First-principles data

[ωB97X-D3(BJ)] reactant complex of the gas-phase ligand exchange ScCp2Cl + SiH3N(CH3)2 → Sc(N(CH3)2)Cp2 + SiH3Cl, 2S+1 = 1: separation of the silicon and chlorine atoms between which the reaction forms a bond = 3.13 Å, Si-Cl MBO (bond formed on reaction) = 0.09
[ωB97X-D3(BJ)] transition state of the gas-phase addition WOF4 + SiCl(CH3)3 → W(Si(CH3)3(O))ClF4, S = 0 pathway: Si···Cl separation in the bond undergoing cleavage = 2.50 Å, order of the breaking silicon-chlorine bond from Mayer analysis = 0.48, distance between the W and Cl atoms of the bond being made = 2.45 Å, Mayer bond index for the forming W-Cl bond = 0.67, distance between the Si and O atoms of the bond being made = 2.00 Å, Mayer bond index for the forming Si-O bond = 0.49
[ωB97X-D3(BJ)] the transition state of the gas-phase silylation GeCl4 + Si2Cl6 → GeCl3SiCl3 + SiCl4, singlet path: distance between the Si and Cl atoms of the bond being made = 2.20 Å, Mayer bond index for the forming Si-Cl bond = 0.78
[ωB97X-D3(BJ)] the transition state of the gas-phase ligand exchange WH2Cl4 + SiH4 → WH3Cl3 + SiH3Cl, singlet path: distance between the Si and Cl atoms of the bond being made = 2.62 Å, Mayer bond index for the forming Si-Cl bond = 0.34